Computed values

When BaCd2Cl6 (space group P-31m) is calculated with r²SCAN+rVV10, the formation energy is -1.92 eV/atom. We ran HSE06 hybrid DFT on CdZn4O5 (space group Cmc2_1) and found that its formation energy is -1.43 eV/atom.